MACE-MPA-0 (machine-learned potential) run on La₂CoAlO₆ (R3̄, No. 148) finished: bulk modulus = 139 GPa
BEEF-vdW run on SrCaNI (R3̄m, No. 166) finished: bulk modulus = 44 GPa
DFT (PBEsol) run on ordered MgTe₀.₂Se₀.₈ (Immm, No. 71) finished: bulk modulus = 61 GPa
MACE-MPA-0 (machine-learned potential) run on IrCu₆ (C2/m, No. 12) finished: bulk modulus = 154 GPa
GFN1-xTB (tight binding) run on Ag₆Cu (R3̄, No. 148) finished: bulk modulus = 109 GPa
PET-OMat-S (machine-learned potential) run on δ-Ni₂Al₃ (P3̄m1, No. 164) finished: bulk modulus = 132 GPa
PET-OMat-S (machine-learned potential) run on ZrV₂Te₄ (C2/m, No. 12) (remark: not the ground state) finished: bulk modulus = 46 GPa
r2SCAN meta-GGA run on Al₅PAs₂Sb₂ (I4̄m2, No. 119), with the lattice vectors of Ga₅PAs₂Sb₂ finished: bulk modulus = 72 GPa
SevenNet-l3i5 (machine-learned potential) run on Sc₅Co₄Ga (P4/mmm, No. 123) finished: bulk modulus = 104 GPa
r2SCAN meta-GGA run on Ag7Cu (Fm-3m) finished: bulk modulus = 109 GPa
DFT (PBEsol) run on Rb₂K₂CdP₂ (R3̄m, No. 166) finished: bulk modulus = 16 GPa
DFT (PBEsol) run on RbKBa2P2 (P-4m2) finished: bulk modulus = 25 GPa